First-principles data

Crystal  System  Functional  Remark  eQV_zz/h for ⁹⁵Mo [MHz]
diamond (carbon)  Mo_{C} defect, charge 0, spin 1, about Td symmetry, nucleus: Mo with 12 C at 1.86 to 2.59 Å, part of the defect and with the most spin  PBEsol on HSE06 geometries  not checked against measurements  0.00